Computed values

RPBE ΔSCF on r2SCAN+rVV10 geometries predicts that a surface W atom (bonded to 10 W, and to 2 C of the adsorbate; 0.1 Å above the adsorbate-free surface's top heavy atom) beside reacted thiophene (split into C4H4 (on W) and S (on W)) on clean (110) surface of tungsten (coverage 0.88 per nm²) (remark: its lab check passed, but had no case like this; other products may be lower) has a W 4f7/2 binding energy (referenced to the Fermi level, calibrated to one measured line) of 31.26 eV and an E_B(W 4f7/2) − E_B(substrate W 4f7/2) of -0.13 eV.